Computed values

compound & space group & system & functional & remark & E_surf [J/m^2] \\
\hline
strontium digallide (SrGa₂) & P6/mmm & (112̄2) slab & r²SCAN & - & 0.9 \\
Ga₂PbO₅ & Cmcm & (010) slab & r²SCAN & - & 0.9 \\
Ag2MgSiS4 & Pc & (101) surface & r²SCAN & - & 0.5 \\
Si7C & P-43m & (211) surface & r2SCAN+rVV10 & - & 1.4 \\
Ca₅Ge₃ & I4/mcm & (112) slab, alternate slab termination & r²SCAN & - & 0.8 \\
Ag5Ga & P-62m & (21-30) surface & r2SCAN+rVV10 & - & 1.2 \\
Al₂Nb₄C & Fd3̄m & (311) slab & r²SCAN & - & 2.4 \\
Zn₃Nb₃N & Fd3̄m & (100) slab & r²SCAN & - & 2.5 \\
pyrochlore gadolinium hafnate & - & (331) slab & r2SCAN+rVV10 & - & 1.5 \\
SnIn₁₆Pb₇O₄₀ & Fmm2 & (100) slab & r²SCAN & - & 0.8 \\
MgCdSi2As4 & I-4 & (101) surface & r2SCAN+rVV10 & - & 0.9 \\
Al₁₅Ca₂Sr₂ & R3̄m & (0001) slab & r²SCAN & - & 0.6 \\
SnCu₂Th₂ & Cmmm & (061) slab & r²SCAN & - & 1.3 \\
ordered ZnSe₀.₅S₀.₅ & P4̄m2 & (112) slab & r²SCAN & - & 0.5 \\
potassium trichlorocadmate (KCdCl₃) & Pnma & (001) slab & r2SCAN+rVV10 & - & 0.4 \\
lithium zirconium nitride (Li₂ZrN₂) & P3̄m1 & (0001) slab & r²SCAN & - & 0.5 \\
AlInCu₂Te₄ & I4̄ & (101) slab & r²SCAN & - & 0.4 \\
ZnAlSbTe & Pmm2 & (001) surface & r²SCAN & may be polar & 0.6 \\
copper(II) orthovanadate (Cu₃V₂O₈) & P1̄ & (011) slab & r²SCAN & - & 0.7 \\
BiInO2 & R-3m & (01-15) surface & r2SCAN+rVV10 & - & 0.9 \\
Ga₃PdMg₂ & Cm & (311̄) slab & r²SCAN & - & 0.9 \\
Nb₄Ta₄CuAg₇O₂₄ & I4mm & (100) slab & r²SCAN & may be polar & 1.0 \\
GaIn₁₅Ag₁₆Se₁₆S₁₆ & C2 & (201) slab & r²SCAN & - & 0.4 \\
ordered MgSe₀.₂S₀.₈ & I4/mmm & (001) slab & r²SCAN & - & 0.4 \\